| formula | system | method | remark | result |
|---|---|---|---|---|
| the aqueous cleavage of the Si-N bond of Si(NHSiH3)2F-NHSiH3 (a cluster model of silicon nitride) by acid hydrolysis with H3O⁺ | 3 further explicit waters, etchant at 1 mol/L, associative path | r²SCAN-D4/SMD//B3LYP-D4 | this method missed its lab check; the change with temperature is unreliable; ωB97M-V's Si-N barriers are far below those from measured etch rates | decadic logarithm of the Eyring–Polanyi rate per bond in s⁻¹ at 80 °C with etchant at 1 mol dm⁻³ 4.2; decadic logarithm of the Eyring–Polanyi rate per bond in s⁻¹ at 160 °C with etchant at 1 mol dm⁻³ 4.2 |
| wet-etch step in which HF in water breaks the Nb-O bond of the Nb₂O₅ cluster model NbO(OH)₂-ONbO(OH)₂ | extra explicit waters: 3, etchant: 1 M, path: new group binds to the metal first | PBE0-D3(BJ)/SMD//B3LYP-D4 | this method missed its lab check; the change with temperature is unreliable; a lower path may exist; the metal has fewer neighbors than in many solids, so may react far more easily than its film; the metal may hold too few waters; ωB97M-V's barriers on metals are below measured ones; forms with a further bridge, which can be much lower, were left out | decadic logarithm of the Eyring–Polanyi rate per bond in s⁻¹ at 80 °C with etchant at 1 mol dm⁻³ 2.6 |
| Zr-N scission by HF at an oxidized Zr nitride surface (aqueous, cluster model ZrF₃-NHZr(OH)₃) | extra explicit waters: 3, etchant: 1 M, path: new group binds to the metal first | ωB97M-V/C-PCM//B3LYP-D4 | this method missed its lab check; the change with temperature is unreliable; the metal has fewer neighbors than in many solids, so may react far more easily than its film; the metal may hold too few waters; ωB97M-V's barriers on metals are below measured ones; forms with a further bridge, which can be much lower, were left out | decadic logarithm of the Eyring–Polanyi rate per bond in s⁻¹ at 80 °C with etchant at 1 mol dm⁻³ 2.6 |
| reaction of PO(OH)₂-OSi(OH)₃ (phosphosilicate glass model cluster) with H₃PO₄ in water to break the P–O bond | direct mechanism with no adduct intermediate, 3 additional explicit waters, etchant concentration 1 mol/L | ωB97M-V/C-PCM//B3LYP-D4 | this method missed its lab check; the change with temperature is unreliable | decadic logarithm of the Eyring–Polanyi rate per bond in s⁻¹ at 80 °C with etchant at 1 mol dm⁻³ -12.9; decadic logarithm of the Eyring–Polanyi rate per bond in s⁻¹ at 160 °C with etchant at 1 mol dm⁻³ -10.0 |